Calculated properties

InSn2Sb [I-42d] / r²SCAN+rVV10 / bulk modulus K: 42 GPa
Cr1 O3 Si1 [Fmmm, No. 69] / r²SCAN+U / bulk modulus K: 94 GPa
Li4PbO4 (lithium orthoplumbate) [Cmcm, No. 63] / r2SCAN / bulk modulus K: 73 GPa
Cd1 Mg2 S2 Se1 [Cmc2_1, No. 36] / r²SCAN+rVV10 / bulk modulus K: 58 GPa